Simulation summary

PBEsol on HSE06 geometries run on 4H-SiC (P6_3mc), magnesium-for-silicon substitution (MgSi), 4H polytype, quasi-cubic silicon site, -1 charge state, spin-1/2, approximately Cs symmetry (remark: a mean over unlike nuclei or directions) finished: total carbon spin population = 0.89 electrons, total magnesium spin population = 0.04 electrons, total silicon spin population = 0.07 electrons